First-principles data

With hybrid DFT (HSE06), we obtain for lead substituting for gallium (Pb(Ga)) (next to 1 As and 3 P) in Ga₆P₂As₃Sb (#6) (1 in every 12 substituted) (remark: doubtful: it includes the strain energy of another functional's geometry) a ΔE_sub of 2.01 eV.
Calculations on a (101)-oriented ZnCu₂Cl₄ surface (#121) (thickness t = 9.5 Å) with hybrid DFT (HSE06) yield a calculated minimum direct band gap of 3.533 eV.
Calculations on a 2D slab of Sn₃Ge₂S₅Se₅ (#8) (layer count 1) with rVV10 (remark: doubtful) yield a CBM depth below vacuum of 5.67 eV.
Calculations on AuLaAsH (#156) with PET-OMat-S+D3(BJ) (machine-learned potential) yield a polycrystalline shear modulus in the Voigt-Reuss-Hill approximation of 43.09 GPa, a modulus of elasticity (Hill average) of 110.8 GPa, a stiffness matrix element C11 of 174.8 GPa, a stiffness matrix element C12 of 70.83 GPa, a stiffness matrix element C13 of 58.07 GPa and a stiffness matrix element C33 of 94.81 GPa.
With mTASK, we obtain for NiAl₅Ca₄O₁₃ (#1) (closely spaced impurity pair) a net magnetic moment of the simulation cell (spin only) of 6 μ_B and a maximum spin magnetic moment on a single atom of 2.097 μ_B.
With r2SCAN+rVV10, we obtain for a neutral missing manganese atom (V(Mn)) (site 2 of 2) in Mn₂MgP₂O₈F₂ (#2) (periodic cell with 30 atoms) a net magnetic moment of the simulation cell (spin only) of 3 μ_B and a maximum spin magnetic moment on a single atom of 3.380 μ_B.
With DFT-PBEsol, we obtain for copper substituting for gold (Cu(Au)) in ZnAg₇Au₃ (#143) (1 in every 9 substituted) a ΔE_sub of 0.40 eV.
With r2SCAN+SOC, we obtain for the (11-20) surface of IrPd5 (P-6m2) (4.1 Å film) (remark: doubtful: it includes the strain energy of another functional's geometry) a γ_surf of 1.91 J m⁻².
With DFT (r2SCAN), we obtain for zirconium substituting for scandium (Zr(Sc)) in Al₄ScLa (#216) (1 in every 4 substituted) a ΔE_sub of 0.01 eV.
Calculations on CoMgO₃ (#148) with WC yield a maximum spin magnetic moment on a single atom of 0.725 μ_B.
Calculations on a 2D slab of TiZr₂S₃Se₃ (#8) (2 ML) with r2SCAN+D3(BJ) yield a cleavage energy Ecl of 0.37 J m⁻².
Calculations on Ca2NiSi3 (P-62m) with SOGGA (remark: doubtful: it includes the strain energy of another functional's geometry) yield a formation energy per atom of -0.54 eV per atom.
With PET-OMat-S (machine-learned potential), we obtain for PtRhW (#107) a softest optical mode frequency at q = 0 (negative if unstable) of 107.5 cm⁻¹.
With hybrid DFT (HSE06), we obtain for silicon substituting for gallium (Si(Ga)) (site 3 of 3) in Al₅Ga₃P₅As₃ (#8) (1 in every 6 substituted) a calculated maximum gap around the Fermi energy of 1.927 eV and a calculated gap between the highest occupied and lowest unoccupied levels of 0.000 eV.
Calculations on a neutral Cu vacancy (next to 4 Cu and 8 Ti) in Ti3AgCu4 (Pmm2) (32-atom cell) with rev-vdW-DF2 yield a density of states within about 0.4 eV of the Fermi energy of 0.860 states/eV per atom.
Calculations on Rh substituting for Se in β-GaSe (P63/mmc) (1 in 16) with DFT (LDA) (remark: doubtful: it includes the strain energy of another functional's geometry) yield a ΔE_sub of 2.66 eV.